We ran a collision-limit estimate on CCSD(T)//PBE0-D3(BJ) with Lindemann falloff on the gas-phase reaction Rh(EtCp)(cod) → Rh(EtCp) + cod (cod: 1,5-cyclooctadiene) (remark: not checked against measurements; the products need a change of spin) and found that its log k upper limit (base 10, k in s⁻¹) at 300 °C and 100 Pa N<sub>2</sub> is -14.0.

We ran a collision-limit estimate on r²SCAN-D4//PBE0-D3(BJ) with Lindemann falloff on the gas-phase reaction HCOOH → COOH + H (remark: not checked against measurements) and found that its log k upper limit (base 10, k in s⁻¹) at 300 °C and 100 Pa N<sub>2</sub> is -22.2.

We ran transition-state theory on ωB97M-V with Lindemann falloff on the gas-phase reaction Ni(Me-amd)2 → NiH(Me-amd) + CH3NC(CH3)NCH2 (Me-amd: N,N'-dimethylacetamidinate) (remark: this method missed its lab check on main-group rates; the saddle lies below the separated products; unsure, as CCSD(T) disagrees; a ground state's spin is unsure; a bond opens before this saddle, over an unknown barrier; the products need a change of spin) and found that its log k upper limit (base 10, k in s⁻¹) at 300 °C and 100 Pa N<sub>2</sub> is -2.3.

We ran a collision-limit estimate on ωB97M-V//PBE0-D3(BJ) with Lindemann falloff on the gas-phase reaction W((CH3)3CN)2(N(CH3)2)2 → W((CH3)3CN)2(N(CH3)2) + N(CH3)2 (remark: not checked against measurements) and found that its log k upper limit (base 10, k in s⁻¹) at 300 °C and 100 Pa N<sub>2</sub> is -10.9.

We ran a collision-limit estimate on PBE0-D3(BJ) with Lindemann falloff on the gas-phase reaction AlH2(CH3O) → AlH(CH3O) + H (remark: not checked against measurements) and found that its log k upper limit (base 10, k in s⁻¹) at 300 °C and 100 Pa N<sub>2</sub> is -13.6.

We ran a collision-limit estimate on r²SCAN-D4//PBE0-D3(BJ) with Lindemann falloff on the gas-phase reaction AlH2Br → AlH2 + Br (remark: not checked against measurements) and found that its log k upper limit (base 10, k in s⁻¹) at 300 °C and 100 Pa N<sub>2</sub> is -26.2.

We ran a collision-limit estimate on PBE0-D3(BJ) with Lindemann falloff on the gas-phase reaction Hacac → CH3C(O)CHC(CH2)OH + H (Hacac: acetylacetone (enol)) (remark: not checked against measurements) and found that its log k upper limit (base 10, k in s⁻¹) at 300 °C and 100 Pa N<sub>2</sub> is -17.2.

When the gas-phase reaction CH3C(O)CHO → CH3CO + HCO is calculated with a collision-limit estimate on CCSD(T)//PBE0-D3(BJ) with Lindemann falloff (remark: not checked against measurements), the log k upper limit (base 10, k in s⁻¹) at 300 °C and 100 Pa N<sub>2</sub> is -9.1.

We ran a collision-limit estimate on ωB97M-V//PBE0-D3(BJ) with Lindemann falloff on the gas-phase reaction AlBr3 → AlBr2 + Br (remark: not checked against measurements) and found that its log k upper limit (base 10, k in s⁻¹) at 300 °C and 100 Pa N<sub>2</sub> is -22.9.

We ran a collision-limit estimate on PBE0-D3(BJ) with Lindemann falloff on the gas-phase reaction Mo(acac)3 → Mo(acac)2 + acac (acac: acetylacetonate) (remark: not checked against measurements) and found that its log k upper limit (base 10, k in s⁻¹) at 300 °C and 100 Pa N<sub>2</sub> is -13.5.

When the gas-phase reaction Ti(CH3)Cl3 → Ti(CH3)Cl2 + Cl is calculated with a collision-limit estimate on PBE0-D3(BJ) with Lindemann falloff (remark: not checked against measurements), the log k upper limit (base 10, k in s⁻¹) at 300 °C and 100 Pa N<sub>2</sub> is -19.4.

We ran a collision-limit estimate on ωB97M(2)//PBE0-D3(BJ) with Lindemann falloff on the gas-phase reaction Al(N(CH3)2)2(CH3O) → Al(N(CH3)2)(CH3O) + N(CH3)2 (remark: not checked against measurements) and found that its log k upper limit (base 10, k in s⁻¹) at 300 °C and 100 Pa N<sub>2</sub> is -15.0.